Computed values

Q: What does r2SCAN meta-GGA give for an O atom (bonded to 2 In and 1 Ga; 2.23 Å from the defect) at an O vacancy (charge +2; the missing O was bonded to 3 In and 1 Ga; nearest metals Ga at 2.0 Å, In at 2.3 Å, In at 2.7 Å, In at 2.8 Å and In at 3.1 Å) in amorphous In-Ga-O with In:Ga = 3:1 (remark: not checked against measurements; a learned potential made the glass; without the cell's charged background, about 0.2 eV higher per unit of positive charge; with the core hole its sign may differ)?
A: The initial-state oxygen 1s core-electron binding energy minus its mean value in the film without defects is 0.36 eV and the O 1s binding energy shift without final-state effects, relative to the same atom in the absence of the defect is 0.49 eV.

Q: What does HISS give for V_As defect in the interface region of HfO2 on GaAs(110) (0.9 Å into the GaAs from interface 1, the upper (110) face of GaAs against HfO2, site bonded to 3 Ga + 1 Hf) (remark: one site in one model; one charge is only metastable; includes a wider rearrangement of the stack; not converged with the cell's size; the same calculation in HSE06 missed its lab check)?
A: The energy of the +3/+1 transition level relative to the valence-band edge of GaAs is -0.17 eV and the energy of the +2/+1 transition level relative to the valence-band edge of GaAs is -0.81 eV.

Q: What does r2SCAN meta-GGA give for Mn interstitial in a-HfSiO4 (EF at midgap) (remark: not checked against measurements; a learned potential made the glass)?
A: The most stable charge state is 2 e.

Task: estimate the rev-vdW-DF2 result for an ordered monolayer of the amine C10H6F17N (R-NH2 → RNH2*, R = 1H,1H,2H,2H-perfluorodecyl) on bare (100)-oriented TiN surface (remark: not checked against measurements; a small difference, which magnifies errors).
Answer: differential reaction energy per molecule from 2.80 to 3.20 molecules/nm² (negative = favorable) -2.0 eV and differential reaction energy per molecule from 3.20 to 3.74 molecules/nm² (negative = favorable) -1.1 eV

Q: What does LC-ωPBE-D3(BJ)/SMD//B3LYP-D4 give for Ge–Se bond cleavage in GeH2(OH)-SeGeH3 (a cluster model of GeSe) by HBr in aqueous solution (explicit solvation by 3 extra waters, 1 molar etchant in preassociated form, direct channel, not via an adduct) (remark: this method missed its lab check; the change with temperature is unreliable; the vibrations don't confirm a saddle)?
A: The log10 of the reaction rate per bond in 1/s from the Eyring equation at 80 °C with the preassociated etchant complex at 1 M is 1.5.

Task: estimate the harmonic transition-state theory on r2SCAN+rVV10//rev-vdW-DF2 result for the reaction C2H2* → 2 CH* on Si-terminated ZrSi2(021) (axes c < a < b) (remark: the same calculation in rev-vdW-DF2 missed its lab check on barriers).
Answer: log10 of the rate constant of the forward reaction in s⁻¹ at 200 °C -0.3, log10 of the rate constant of the forward reaction in s⁻¹ at 300 °C 2.1, log10 of the rate constant of the forward reaction in s⁻¹ at 400 °C 3.8, log10 of the reverse rate coefficient in s⁻¹ per surface site at 300 °C, for unit coverages of the reacting species -5.0 and common logarithm of the reaction probability per molecule striking the surface from the gas at 300 °C 0.0

Task: estimate the PBEsol on HSE06 geometries result for a defect pair of N on the O site and Zn on the Ga site (N(O)–Zn(Ga)) in monoclinic gallium sesquioxide (charge +3, spin 1/2, on the Ga site with 4 O at a mean 1.84 Å and the O site with 3 Ga at a mean 1.91 Å, about Cs symmetry, nucleus: Ga with 4 O at 1.78 to 1.97 Å, 2.64 Å from the atom with the most spin, mean of 2 alike).
Answer: e²qQ/h for ⁶⁹Ga 43.5 MHz and net unpaired spin inside the atomic Voronoi polyhedron 0.015 electrons

Task: estimate the r2SCAN+rVV10 on rev-vdW-DF2 geometries result for an ordered monolayer of the thiol C11H25NS (R-SH → RS* + H*, R = 11-aminoundecyl, H* on a surface anion) on uncovered (110) surface of SnO2 with the rutile structure (grafting density 2.33 molecules/nm², 1 per simulation cell) (remark: this kind of calculation missed its lab check; sensitive to the slab's thickness; such changes were mostly too negative).
Answer: surface-dipole contribution to the work function change on coating (vacuum-level step, no band bending) -1.83 eV

Task: estimate the r2SCAN+rVV10 result for the band of the C-C stretch of CH3 bonded to C (the highest in wavenumber of 3 such; 3 modes per cell) at the reacting site after the step Si-H* + Hf(NEt2)4 → Si-Hf(NEt2)3* + HNEt2 on Si(100)-(2×1) with the dangling bond of each dimer atom saturated by H (lateral cell size 1.2 nm²) (remark: the product may have lower forms).
Answer: minimum harmonic wavenumber among the band's modes 1044 cm⁻¹ and harmonic vibrational frequency of the band's highest mode 1062 cm⁻¹

Task: estimate the HSE06 on r2SCAN geometries result for a Ga atom (bonded to 4 O; 2.96 Å from the defect) at interstitial H (charge +1; as a hydroxyl; nearest metals Zn at 2.3 Å, Ga at 2.4 Å, In at 2.6 Å, Ga at 3.0 Å and In at 3.0 Å) in a-In–Ga–Zn–O with cation ratio In:Ga:Zn = 3:2:1 (remark: such values missed their lab check; a learned potential made the glass).
Answer: ⁷¹Ga quadrupole coupling C_Q (eQV_zz/h) 12.8 MHz

Q: What does r2SCAN+rVV10 give for the reaction O-H* + O-GaMe2* → (O)2GaMe* + CH4 (later ligand exchange; following O-H* + GaMe3 → O-GaMe2* + CH4; the grafted Ga is bonded to one O and one OH of the surface) on hydroxylated HfO2(-111) of the monoclinic phase, with 2.3 terminal and 2.3 bridging OH groups per nm² (periodic cell with a 1.31 nm² cross section) (remark: not checked against measurements)?
A: The reaction energy ΔE with the products at infinite separation is 0.65 eV, the reaction energy with the products still adsorbed is 0.37 eV and the volatile by-product desorption energy is 0.28 eV.

Task: estimate the r2SCAN+rVV10 result for an O atom (in OH; bonded to H, and to C of the surface) of reacted atomic O (turned into OH (with H from the slab, on C)) on diamond(100)-(2×1), with one H on each dimer atom (adsorbate coverage of 0.99 per nm²) (remark: other products may be lower).
Answer: d(O–H) 0.96 Å, bond length between adsorbate O and surface C 1.42 Å and height above the topmost non-hydrogen atom of the adsorbate-free surface 1.3 Å

Task: estimate the r2SCAN meta-GGA result for a defect pair of Cl on the C site and Si on the C site (Cl(C)–Si(C)) in 4H-carborundum (4H polytype, +3 charge state, C site with 4 Si neighbors at 1.89 Å) (remark: such values missed their lab check; the frozen core may make Si's shifts 10 to 20% too large).
Answer: Si 2p binding energy shift relative to defect-free bulk in the initial-state approximation (single atom 1.5 Å from the defect centre) 1.36 eV, Si 2p binding energy shift relative to defect-free bulk in the initial-state approximation (single atom 1.6 Å from the defect centre) -1.51 eV, initial-state chemical shift of the silicon 2p binding energy, referenced to the perfect host, for the atom with the 3rd highest value among 3 distinct kinds located 2.7 Å from the centre of the defect 0.53 eV, silicon 2p initial-state chemical shift in binding energy, referenced to the perfect lattice, for the atom with the 2nd highest value among 3 distinct kinds lying 2.7 Å from the centre of the defect 0.60 eV, initial-state Si 2p core-level binding-energy shift relative to the perfect crystal (single atom 2.7 Å from the defect center, highest value among 3 inequivalent sites at that distance) 2.00 eV and Si 2p binding energy shift relative to defect-free bulk in the initial-state approximation (single atom 2.8 Å from the defect centre) 2.03 eV

Task: estimate the ωB97M-V//r2SCAN+rVV10 result for the reaction AsH2C(CH3)3(g) + Cl* → AsHC(CH3)3* + HCl(g) (exchange with a surface group; the molecule's H atom bonds to the surface group's Cl atom, and the rest of the molecule stays on the surface) at a surface Al atom on otherwise clean AlAs(110) (a neighbouring As bears H, 1.36 nm² cell) (remark: not checked against measurements; no saddle was found).
Answer: Ea from the adsorbed state 2.56 eV

Task: estimate the r2SCAN meta-GGA result for an O atom (bonded to 2 In and 1 Zn; 3.08 Å from the defect) at an O vacancy (charge 0; the missing O was bonded to 2 In and 1 Zn; nearest metals In at 1.7 Å, In at 2.2 Å, Zn at 2.4 Å, In at 3.0 Å and In at 3.1 Å) in a-In–Ga–Zn–O with cation ratio In:Ga:Zn = 2:1:3 (remark: such values missed their lab check; a learned potential made the glass).
Answer: oxygen-17 quadrupolar coupling C_Q 3.76 MHz and asymmetry parameter η of the electric field gradient tensor 0.70

Q: What does DD-PBE0 on HSE06 geometries give for In on the P site (In(P)) in indium monophosphide (charge +3, spin 1/2, about Cs symmetry, nucleus: In with 3 In at 2.87 to 3.06 Å and 2 P at 3.00 to 3.30 Å, part of the defect and with the most spin) (remark: this charge is never the stable one)?
A: The net unpaired spin inside the atomic Voronoi polyhedron is 0.259 electrons.

Q: What does PBEsol ΔSCF on HSE06 geometries give for a Si atom (bonded to 3 O at 1.62 to 1.64 Å and 1 Si at 2.39 Å; 1.7 Å from the defect's centre; 4.3 Å into the amorphous SiO2 from the interface at the N face (000-1) of GaN) at an O vacancy (charge 0; 2.7 Å into the amorphous SiO2 from the interface at the N face (000-1) of GaN) in a stack of GaN with SiO2 films on its polar faces (remark: atoms' shifts narrowly missed their lab check; one small model of the interface; the frozen core made Si's shifts 12% too large in test molecules)?
A: The defect-induced shift in the Si 2p binding energy of the same atom is -0.58 eV, the Si 2p chemical shift due to initial-state effects, relative to the same atom in the defect-free system is -0.04 eV and the core-hole screening contribution to the Si 2p shift with respect to the same atom in the absence of the defect is -0.54 eV.

Q: What does r2SCAN with half a core hole give for an O atom (neighbours In at 2.11 Å (which has 6 O), In at 2.16 Å (6 O), In at 2.17 Å (6 O), In at 2.21 Å (6 O)) in low-density non-crystalline InGaZnO4 (mass density 5.53 g/cm³) (melt-quench model no. 6, without defects, 1 eV smearing, energy calibration from the experimental ZnO peak position) (remark: not checked against measurements; a learned potential made the glass)?
A: The peak absorption cross section at the oxygen K edge (1st peak out of 2) is 1.03 Mb and the O K-edge absorption cross section at the 2nd of 2 peaks is 1.01 Mb.

Q: What does r2SCAN+rVV10 give for the etch step CH2F2(g) → CH2F (on 1 O and 1 Zr) + F (on 2 Zr), with the surface's Zr-O parted (CH2F2 breaking its C-F bond) on ZrO2(001) (monoclinic phase, bare surface) (lateral cell area of 1.07 nm²) (remark: the surface is metastable, as it has a lower form)?
A: The q_Bader(Zr, reacting atom) at the TS is 2.69 e, the q_Bader(O, reacting atom) at the TS is -1.26 e, the q_Bader(C, reacting atom) at the TS is 0.83 e and the q_Bader(F, reacting atom) at the TS is -0.74 e.

Q: What does r2SCAN molecular dynamics give for a recoiling B atom in BN (F-43m) (bonded to 4 N, 184-atom cell at 0 K, kicked along [-1 0.15 0.55], 46° from pointing at a bonded neighbour, on a line that passes 0.7 Å from the N atom 2.9 Å ahead, one trajectory after a recoil of 97.2 eV)?
A: The E_kin of the PKA at 2.17 fs is 87.94 eV, the E_kin of the PKA at 3.01 fs is 83.95 eV, the E_kin of the PKA at 4.45 fs is 73.50 eV, the E_kin of the PKA at 7.01 fs is 16.67 eV, the E_kin of the PKA at 10.07 fs is 9.10 eV and the E_kin of the PKA at 15.35 fs is 5.23 eV.

Task: estimate the r2SCAN meta-GGA result for a defect pair of C on the O site and H at an interstitial site (C(O)–H(i)) in hafnium zirconate (Pc) (on the O sublattice with 1 Hf and 2 Zr neighbours, average bond length 2.11 Å, total magnetization 0 μB for q = +1 and 1 μB for q = 0) (remark: one charge is never the lowest (negative U); this method missed its lab check).
Answer: charge-state transition level (+1/0) referenced to the VBM 2.29 eV and charge-state transition level (+1/0) under the CBM 2.18 eV

Task: estimate the r2SCAN-D4//ωB97X-D3(BJ) result for gaseous MoCl(NCMe)⁻ (quintet, rearranged, anion of: (acetonitrile)chloromolybdenum) (remark: the singlet is spin-contaminated, so the true gap may differ much).
Answer: E(singlet) − E(quintet) 0.69 eV

Task: estimate the r2SCAN+rVV10 result for an unsupported (101) thin film of I41/amd anatase TiO2 with a thickness of 6 metal-atom layers (p(2×1), clean surfaces, 2 substitutional Dy at Ti sites with 1 O vacancy per 39 Å² cell, dopants in the surface cation layer) (remark: not checked against measurements).
Answer: solution energy (taking up bixbyite Dy2O3 and giving off rutile TiO2) 0.653 eV per Dy and change in the vacuum level difference across the slab relative to the undoped slab (surface closer to the dopants minus surface farther away) -1.22 eV

Task: estimate the HSE06 on r2SCAN geometries result for an In atom (with a share of the trapped electrons; neighbours O at 2.17, 2.19, 2.25, 2.43 and 2.57 Å; nearest metal Zn at 2.69 Å; 1.89 Å from the defect) at an O vacancy (charge 0; the missing O was bonded to 2 In and 2 Zn; nearest metals Zn at 1.6 Å, In at 1.9 Å, In at 2.4 Å, Zn at 2.6 Å and Ga at 3.3 Å) in amorphous In-Ga-Zn oxide (In:Ga:Zn = 1:1:2) (remark: such values missed their lab check, which had only other elements; a learned potential made the glass).
Answer: C_Q (e²qQ/h) of ¹¹⁵In -141 MHz and asymmetry parameter η of the electric field gradient tensor 0.83

Task: estimate the r2SCAN+rVV10 result for the band of the Si-O stretch of OH bonded to Si (the lower in wavenumber of 2 such; one mode per cell) at the reacting site after the step O-H* + SiMe3(NMe2) → O-SiMe3* + HNMe2 on α-quartz SiO2(0001) with 9.7 geminal silanols per nm² (1.4 nm² cell) (remark: such values missed their lab check in r2SCAN+rVV10; the product may have lower forms; less sure, as it couples to atoms that were held).
Answer: harmonic frequency 953 cm⁻¹ and harmonic frequency of the deuterated isotopologue (D replacing H) 953 cm⁻¹

Task: estimate the r2SCAN+rVV10 result for the reaction Mg-O + NH3 → Mg-NH2 + H-O of one molecule with one Mg-O bond in amorphous-phase CaMgSi2O6 (at one 1.96 Å bond picked as typical, with the attacked Mg bonded to 4 O, and the leaving O to 1 Si, 1 Mg and 1 Ca at angles of 104° and 127° to the bond, with the molecule beside it, before it reacts) (remark: a learned potential made the glass; other bonds change too).
Answer: internuclear distance r between the attacked magnesium and the leaving oxygen 1.98 Å, d(Mg–N) between the attacked atom and the N from the molecule 3.60 Å, distance between the attacking molecule's nitrogen and the transferring hydrogen 1.02 Å and d(O_leaving–H_transferred) 2.43 Å

Q: What does r2SCAN molecular dynamics give for the recoil ejection of N from the surface of bare cubic TaN(100) (one run with a 10.02 eV kick on the outermost N, 5-fold N-Ta bonded to the surface, 25° from the outward normal at a random open azimuth, 0.77 nm² surface cell at 0 K)?
A: The restoring force on N at 73.92 fs is 0.20 eV/Å.

Q: What does HSE06-D3(BJ)//r2SCAN+rVV10 give for the reaction O-H* + SiH2Cl2 → O-SiH2Cl* + HCl (first ligand exchange) on chlorinated α-Al2O3(0001), with 5.1 terminal Cl and 5.1 bridging OH per nm² (1.37 nm² cell)?
A: The calculated initial band gap Eg of the thin slab with its surface states is 6.88 eV, the E_HOMO − E_vac of the slab before the reaction step is -9.46 eV, the position of the initial slab's lowest empty electronic state relative to E_vac is -2.58 eV, the calculated post-reaction bandgap of the thin slab with surface states included and any volatile product desorbed is 6.32 eV, the energy of the slab's highest occupied state with respect to vacuum after reaction and desorption of any gaseous byproduct is -8.90 eV and the slab LUMO energy relative to vacuum after the reaction step (any gaseous product removed) is -2.58 eV.

Q: What does HSE06+D3(BJ) give for the S_O defect near the amorphous HfO2/1L MoS2 interface (within a-HfO2, 1.2 Å beyond interface 1, first shell of 3 Hf) (remark: one site in one model; includes a wider rearrangement of the stack; this method missed its lab check)?
A: The disproportionation energy U_eff for 2 D^q → D^(q+1) + D^(q−1), q = +1 is -0.90 eV.

Q: What does r2SCAN meta-GGA give for ZnO (P63mc) (wurtzite structure, in compression along [2-1-10], other stresses relaxed)?
A: The relative volume change at 12% compressive strain is -5.2 %.

Q: What does LAK on r2SCAN geometries give for C-doped AlAs (F-43m, 6.25% of Al sites substituted, 1.4×10²¹ cm⁻³) (neutral dopants in a periodic supercell, undoped r2SCAN lattice parameters, without SOC) (remark: not checked against measurements)?
A: The change in VBM energy due to doping, with the host atom cores as reference is 0.047 eV, the Bloch spectral weight of the VB edge is 95 %, the VBM weight on C is 1.2 %, the minority-minus-majority spin splitting of the valence band maximum (VBM) is 0.032 eV, the ΔEC on doping (host-core aligned) is -0.038 eV and the unfolded spectral weight of the conduction band minimum is 90 %.

Q: What does DFT-LDA give for perovskite BaTiO3 with 1 Y substituting for Ti and 1 H interstitial per 8 formula units (stress-free P1 cell, most stable ordering found, pseudocubic frame with a ≤ b ≤ c) (remark: the same calculation in PBEsol on the r2SCAN+rVV10 structure missed its lab check)?
A: The ε∞ along a is 5.64, the high-frequency dielectric constant along b is 5.47 and the c-axis electronic dielectric constant is 5.36.